Simulation summary

At the GGA-PBEsol level, Sn2GePb5 [#156] (+0.75% [0001] uniaxial strain) shows a mean strain normal to the load axis of -0.272 %.